Calculations on the reaction CHCCHCHCHCC* + O* → CCCHCHCHCC* + OH* on the Rh(100) surface with rev-vdW-DF2 yield a C-H distance in the transition state (breaking bond) of 1.37 Å, a H-O distance in the transition state (forming bond) of 1.35 Å, a magnitude of the transition state's imaginary frequency (rigid slab) of 1704 cm-1, a net Bader charge on the adsorbate in the transition state of -1.45 e and a zero-point correction to the forward barrier of -0.13 eV.
With rev-vdW-DF2, we obtain for CH2CCH(CH2)O* → CH2CH(O)CCH* + H* on Ir(100) a C-H distance in the transition state (breaking bond) of 1.52 Å, a magnitude of the transition state's imaginary frequency (rigid slab) of 867 cm-1, a net Bader charge on the adsorbate in the transition state of -0.83 e and a zero-point correction to the forward barrier of -0.16 eV.